DFT results

1. monoclinic ZnSn2Br6 (space group Cm, No. 8): r2SCAN theoretical E_gap 2.8 eV
2. BaSn5S6 (space group Pmn21): HSE06 theoretical E_gap 1.6 eV
3. hexagonal BeBON (space group P-6m2, No. 187): r²SCAN+rVV10 theoretical E_gap 5.2 eV
4. orthorhombic Lu3B5O12 (space group Pmna, No. 53): HSE06 theoretical E_gap 7.2 eV
5. monoclinic Ca2AgNi2V2O8(AsO4) (space group P21/c, No. 14): r²SCAN+U theoretical E_gap 2.6 eV
6. trigonal LaTiSbO6 (space group P312, No. 149): r²SCAN+U theoretical E_gap 3.6 eV
7. tetragonal CuSi2BS6 (space group I-42d, No. 122): HSE06 theoretical E_gap 3.1 eV
8. orthorhombic AgInS2 (space group P212121, No. 19): r2SCAN theoretical E_gap 1.1 eV; vs lab value: AgInS2 (phase not stated): band gap 1.95 eV
9. monoclinic BiNbO4 (space group C2/c, No. 15): HSE06 theoretical E_gap 3.7 eV; vs lab value: BiNbO4 (phase not stated): band gap 2.6 eV
10. monoclinic Tl2CuCdScTe4 (space group Cm, No. 8): r2SCAN theoretical E_gap 1.2 eV
11. trigonal Ca5Tm10H4O10F16 (space group P-3m1, No. 164): r2SCAN (remark: 4f levels left out) theoretical E_gap 4.2 eV
12. rhombohedral LuScO3 (space group R-3, No. 148): HSE06+D3 theoretical E_gap 6.4 eV